DFT results

a-Si<sub>21</sub>C<sub>63</sub>N<sub>16</sub> (at.%, ρ = 2.196 g/cm³); r2SCAN+rVV10 (remark: a learned potential made the glass); elastic modulus: 181 GPa; average CN: 3.20; average bond length: 1.635 Å; formation energy: 0.215 eV/atom; calculated pressure: -3.5 GPa